Calculated properties

| Formula | Space group | Method | Theoretical bandgap [eV] |
|---|---|---|---|
| BiCdAg | C2/m | PBEsol | 0.0 |